First-principles data

- Rb2CuNiF6 (C2, monoclinic): r²SCAN+U calculated density 4.91 g/cm^3
- MoSI (F-43m, cubic), start: r²SCAN: G0W0 from r²SCAN minimum direct G0W0 band gap (r2SCAN starting point) 1.72 eV, smallest vertical gap minus band gap by single-shot GW on r2SCAN orbitals 0.06 eV
- ZrPdSi (Pnma, orthorhombic): r²SCAN K_0 172 GPa
- Pa(BH4)4 (I-42m, tetragonal), species: H2, start: crystal: r²SCAN+rVV10 (remark: the crystal is unstable) decomposition energy per H2 released 0.07 eV per molecule
- Nb4RuP (I422, tetragonal): r²SCAN atomic volume 16.4 Å^3/atom
- KFeO2 (R3, rhombohedral): r²SCAN+U net magnetization 0.00 μ_B/atom
- Y2FeOs3 (R-3m): r²SCAN net magnetization 0.39 μ_B/atom
- Gd2LuScS6 (P21/c, monoclinic): r²SCAN atomic volume 22.3 Å^3/atom
- PbCdO2F2 (Fdd2): HSE computed smallest direct gap 1.15 eV
- LiH6AsO6 (R3, rhombohedral), compare: mixture: PBEsol against the same mixture E(compound) − E(competing-phase mixture) in PBEsol 37 meV/atom
- Li5NiN2 (P-3m1, trigonal): GGA-PBE atomic volume 11.0 Å^3/atom
- SnGe8Si (Cm, monoclinic), spin-restricted: r²SCAN calculated density 5.12 g/cm^3, atomization energy per atom 3.87 eV/atom
- ZnP2O6 (C2/c, monoclinic): GGA-PBE net magnetization 0.00 μ_B/atom
- Sc7Sn2B10 (P-6m2, hexagonal): GGA-PBE net magnetization 0.00 μ_B/atom
- Sr2LaVO6 (Cmc21), no spin: r²SCAN calculated density 4.67 g/cm^3, atomization energy per atom 6.17 eV/atom
- LaThN2I (Cmcm, orthorhombic): r²SCAN net magnetization 0.00 μ_B/atom
- ZrTiTe (P4/nmm, tetragonal): r²SCAN+rVV10 calculated density 6.37 g/cm^3, atomization energy per atom 5.10 eV/atom, D(E_F) 0.48 per eV per atom
- C15 CeNi2: r²SCAN calculated density 9.47 g/cm^3, formation energy ΔE_cp relative to the most competing phases 35 meV/atom, atomization energy per atom 4.74 eV/atom, D(E_F) 1.44 per eV per atom
- FeScF6 (Fm-3m, cubic): r²SCAN computed smallest direct gap 3.20 eV
- BaB2O3F2 (P31m, trigonal): GGA-PBE computed smallest direct gap 6.92 eV
- Cs2RbMnCl5 (I4/mcm, tetragonal): GGA-PBE largest site-resolved magnetic moment 4.12 μB, volume magnetization μ_0M 0.00 T, magnetic energy difference ΔE = E_other − E_FM (lowest-energy other order) 0.0 meV per magnetic atom
- Rb2LiAsO4 (Cmc21, orthorhombic): GGA-PBE formation energy from the elements -1.76 eV/atom
- LaPd3B2 (P6/mmm, hexagonal): r²SCAN calculated density 9.16 g/cm^3, formation energy ΔE_cp relative to the most competing phases 303 meV/atom, atomization energy per atom 5.14 eV/atom, D(E_F) 0.71 per eV per atom
- BaBiF6 (P1, triclinic): HSE computed smallest direct gap 2.89 eV
- (SO2)(SOF2) (P1, triclinic): r²SCAN+D4 computed smallest direct gap 3.80 eV
- CuSnCl3 (R3c, rhombohedral): r²SCAN+rVV10 calculated density 3.90 g/cm^3, formation energy ΔE_cp relative to the most competing phases 64 meV/atom, atomization energy per atom 3.23 eV/atom
- BaZnGa (Pmma, orthorhombic): r²SCAN net magnetization 0.00 μ_B/atom
- K2AgFeI6 (P21/c, monoclinic), transition: Néel: r²SCAN+rVV10 fit to orders, mean field Néel temperature in the mean-field approximation from a fit to the energies of magnetic configurations 142 K
- YFe4Ge2 (P42/mnm, tetragonal): r²SCAN calculated density 7.15 g/cm^3, formation energy ΔE_cp relative to the most competing phases 65 meV/atom, atomization energy per atom 4.64 eV/atom, D(E_F) 0.50 per eV per atom
- SrPdGe (P213, cubic): r²SCAN net magnetization 0.00 μ_B/atom
- Ca2CrNbO6 (P21/c, monoclinic): r²SCAN+U formation energy from the elements -3.10 eV/atom
- NaCoSnO4 (P-6, hexagonal): r²SCAN net magnetization 0.00 μ_B/atom